Simulation summary

[PBEsol+DMFT] CsNiI3 (space group P6_3/mmc, hexagonal) (remark: not the ground state): largest lasting moment of a d shell in the paramagnet = 1.882 μB, largest instantaneous moment of a d shell = 1.916 μB
[PBEsol+DMFT] YTi2Ga2(100) surface (space group I4/mmm, tetragonal), 6.0 Å thick: largest lasting moment of a d shell in the paramagnet = 0.956 μB, largest instantaneous moment of a d shell = 1.875 μB, mass enhancement of the quasiparticles = 1.531
[PBEsol+DMFT] V3MnIr4 (space group Cmmm, orthorhombic): largest lasting moment of a d shell in the paramagnet = 1.818 μB, largest instantaneous moment of a d shell = 2.663 μB
[PBEsol+DMFT] ZrW2MoN2 (space group P4mm), (110) surface, 8.5 Å film: largest lasting moment of a d shell in the paramagnet = 0.262 μB, largest instantaneous moment of a d shell = 1.828 μB, mass enhancement of the quasiparticles = 1.079
[PBEsol+DMFT] V5P3 (space group P6_3/mcm, hexagonal), neutral C_i center, cell size N_atoms = 32: largest lasting moment of a d shell in the paramagnet = 0.302 μB, largest instantaneous moment of a d shell = 1.903 μB
[PBEsol+DMFT] MnCo2Al (space group Fm-3m, cubic), Mg_Mn center, 1 out of 8: largest lasting moment of a d shell in the paramagnet = 3.270 μB, largest instantaneous moment of a d shell = 3.489 μB
[PBEsol+DMFT] Co3Pd (space group I4/mmm, tetragonal), Cu_Co center (site 2 of 2), doped with 16.7% copper: largest lasting moment of a d shell in the paramagnet = 1.580 μB, largest instantaneous moment of a d shell = 1.857 μB
[PBEsol+DMFT] Pt3Ni5 (space group C2/m, monoclinic): largest lasting moment of a d shell in the paramagnet = 0.435 μB, largest instantaneous moment of a d shell = 1.061 μB
[PBEsol+DMFT] Y3Co2Ni (space group P4/mmm): largest lasting moment of a d shell in the paramagnet = 0.530 μB, largest instantaneous moment of a d shell = 1.505 μB, mass enhancement of the quasiparticles = 1.906
[PBEsol+DMFT] Fe5Si3 (space group I4/mcm, tetragonal), Ge_Si center (next to 8 Fe and 2 Si), 1 out of 12: largest lasting moment of a d shell in the paramagnet = 0.979 μB, largest instantaneous moment of a d shell = 1.930 μB
[PBEsol+DMFT] MnRu4Ir (space group Pm): largest lasting moment of a d shell in the paramagnet = 1.663 μB, largest instantaneous moment of a d shell = 2.606 μB, mass enhancement of the quasiparticles = 1.996
[PBEsol+DMFT] RuIr3Co3 (space group P6_3/m, hexagonal), neutral V_Ru center, cell size N_atoms = 28: largest lasting moment of a d shell in the paramagnet = 0.486 μB, largest instantaneous moment of a d shell = 1.580 μB
[PBEsol+DMFT] Mn6SiGe3 (space group R3m): largest lasting moment of a d shell in the paramagnet = 2.144 μB, largest instantaneous moment of a d shell = 2.772 μB
[PBEsol+DMFT] Cu2ZnSnS4 (space group I-4, tetragonal), Fe_Zn center, 1 out of 4: largest lasting moment of a d shell in the paramagnet = 3.806 μB, largest instantaneous moment of a d shell = 3.857 μB
[PBEsol+DMFT] FeIrGa (space group P-62m, hexagonal): largest lasting moment of a d shell in the paramagnet = 2.310 μB, largest instantaneous moment of a d shell = 2.630 μB
[PBEsol+DMFT] Sc2RuNi (space group Fm-3m), (110) surface, 4.4 Å film: largest lasting moment of a d shell in the paramagnet = 0.078 μB, largest instantaneous moment of a d shell = 1.439 μB, mass enhancement of the quasiparticles = 1.101
[PBEsol+DMFT] Heusler MnCo2Si (space group Fm-3m, cubic), Ti_Co center, 1 out of 16: largest lasting moment of a d shell in the paramagnet = 3.305 μB, largest instantaneous moment of a d shell = 3.506 μB
[PBEsol+DMFT] CsNaLaRuO6 (space group F-43m, cubic): largest lasting moment of a d shell in the paramagnet = 0.512 μB, largest instantaneous moment of a d shell = 1.762 μB, mass enhancement of the quasiparticles = 1.278
[PBEsol+DMFT] MnBiVO5 (space group P-1, triclinic): largest lasting moment of a d shell in the paramagnet = 4.822 μB, largest instantaneous moment of a d shell = 4.841 μB
[PBEsol+DMFT] Ti2Ir2CoCuAl2 (space group P-4m2), neutral Cu-on-Ir antisite (site 2 of 2), 32-atom cell: largest lasting moment of a d shell in the paramagnet = 0.838 μB, largest instantaneous moment of a d shell = 1.577 μB
[PBEsol+DMFT] Cu6InO8 (space group Fm-3m, cubic), Cd_In center, 1 out of 4: largest lasting moment of a d shell in the paramagnet = 0.556 μB, largest instantaneous moment of a d shell = 0.902 μB
[PBEsol+DMFT] ScRhCuAl(110) surface (space group F-43m, cubic), 6.5 Å thick: largest lasting moment of a d shell in the paramagnet = 0.037 μB, largest instantaneous moment of a d shell = 1.149 μB, mass enhancement of the quasiparticles = 1.031
[PBEsol+DMFT] V2Pt2SSe7 (space group Pm, monoclinic), neutral Vac_Se center (site 1 of 7), cell size N_atoms = 24: largest lasting moment of a d shell in the paramagnet = 1.033 μB, largest instantaneous moment of a d shell = 1.990 μB
[PBEsol+DMFT] D03 Fe3Al: largest lasting moment of a d shell in the paramagnet = 2.295 μB, largest instantaneous moment of a d shell = 2.597 μB
[PBEsol+DMFT] Zr3PtPd2Zn3 (space group P-62m), (10-10) surface, 6.2 Å film: largest lasting moment of a d shell in the paramagnet = 0.017 μB, largest instantaneous moment of a d shell = 0.750 μB, mass enhancement of the quasiparticles = 1.003
[PBEsol+DMFT] Ir2CoNi (space group I4/mmm, tetragonal): largest lasting moment of a d shell in the paramagnet = 0.399 μB, largest instantaneous moment of a d shell = 1.528 μB
[PBEsol+DMFT] V3AsN (space group Cmcm), P substituting for N, 1 in 6: largest lasting moment of a d shell in the paramagnet = 0.368 μB, largest instantaneous moment of a d shell = 1.906 μB
[PBEsol+DMFT] MoNiP (space group P-62m, hexagonal): largest lasting moment of a d shell in the paramagnet = 0.156 μB, largest instantaneous moment of a d shell = 1.754 μB, mass enhancement of the quasiparticles = 1.182
[PBEsol+DMFT] CuSiF6 (space group P-1, triclinic): largest lasting moment of a d shell in the paramagnet = 0.971 μB, largest instantaneous moment of a d shell = 0.986 μB
[PBEsol+DMFT] Ni3Cu (space group P4/mmm): largest lasting moment of a d shell in the paramagnet = 0.306 μB, largest instantaneous moment of a d shell = 1.024 μB
[PBEsol+DMFT] MgV4O10 (space group Amm2, orthorhombic): largest lasting moment of a d shell in the paramagnet = 1.019 μB, largest instantaneous moment of a d shell = 1.623 μB
[PBEsol+DMFT] VAl5 (space group P6_322, hexagonal): largest lasting moment of a d shell in the paramagnet = 0.712 μB, largest instantaneous moment of a d shell = 2.049 μB, mass enhancement of the quasiparticles = 1.492